Computed values

An O atom (bonded to 3 Ga; 3.76 Å from the defect) at interstitial H (charge +1; as a hydroxyl; nearest metals Ga at 2.4 Å, Zn at 2.5 Å, Zn at 2.6 Å, Ga at 2.7 Å and Ga at 3.0 Å) in amorphous ternary oxide containing gallium and zinc in a mole ratio of 2 to 1 was studied in r2SCAN meta-GGA (remark: such values missed their lab check; a learned potential made the glass; includes a lasting rearrangement of the glass), where its ¹⁷O C_Q equals 4.72 MHz and its quadrupole asymmetry parameter η equals 0.82.